First-principles data

At the GGA-PBEsol level, CsAg2Cl3 (Immm, orthorhombic) shows a calculated direct band gap of 2.089 eV.
According to GGA-PBEsol, LaRuGe (P4/nmm, tetragonal) has a volume per atom of 21.4 A^3/atom.
At the BEEF-vdW level, HfNb2C3 (P-3m1, trigonal) shows a formation energy from the elements of -0.75 eV per atom.
At the r²SCAN level, Mg6SnAl (P4/mmm, tetragonal) shows a calculated density of 2.826 g cm⁻³, a mean nearest-neighbour (NN) spacing of 3.080 Å, a unit-cell parameter a of 4.414 Å, a cell parameter along the c axis of 8.792 Å and an average Sn-site bond length (12 nearest neighbors) of 3.150 Å.
According to PET-MAD-S 1.6 (machine-learned potential), B3N2P (Imm2, orthorhombic) (-1% (100) biaxial strain) has a volume per atom of 7.6 A^3/atom.
At the HISS+SOC level, BaSrIn4O8 (Pm, monoclinic) shows a harmonic mean of the directional hole effective masses of 1.398 m_e.
According to r²SCAN, CuBiZrS4 (Imma, orthorhombic) has a volume per atom of 22.3 A^3/atom.
At the HSE06 level, HfAg2 (P4/nmm, tetragonal) (under 7.5 GPa pressure) (remark: without LO-TO splitting) shows a highest optical phonon frequency at Γ of 182 cm^-1.
According to PET-OMat-S (machine-learned potential), HfZrZnN (C2/m, monoclinic) has a compression modulus of 126 GPa.
According to HSE06, vacancy-ordered double perovskite rubidium hexabromotellurate (Fm-3m, cubic) has a volume per atom of 37.0 A^3/atom.
At the SCAN+rVV10 level, AgMg2InO4 (I-42m) shows a formation energy from the elements of -1.99 eV per atom.
At the HISS level, InAl3N2As2 (P3m1, trigonal) (under 20 GPa pressure) shows an average DOS within approximately ±0.2 eV of the Fermi level of 0.021 states/eV per atom.
According to r²SCAN+rVV10, ScCoFeGe2 (I-4m2, tetragonal) has an average DOS within approximately ±0.2 eV of the Fermi level of 0.511 states/eV per atom.
As measured, Si0.5Ge0.5 (alloy, amorphous) has an optical gap of 1.43 eV (film, hydrogenated a-Si,Ge:H, about 50 at.% Ge, magnetron sputtered, Tauc plot). At the WC level, SiGe (Imm2, orthorhombic) shows a calculated band gap E_g of 0.00 eV.
According to PET-OMAD-S (machine-learned potential), In2Al2NP3 (Pmm2) (+1.5% uniaxial strain along [010]) has a ΔE vs. the undeformed cell of 1.809 meV per atom and a uniaxial stress (+ tensile, − compressive) of 1.844 GPa.
According to PBEsol+DMFT, PtNiSe4 (C2/m) (on the lattice of PtNiS4) has a largest screened d-shell local moment in the paramagnetic phase of 0.075 μ_B, a largest instantaneous d-shell magnetic moment of 0.966 μ_B and a quasiparticle mass renormalization of 1.079.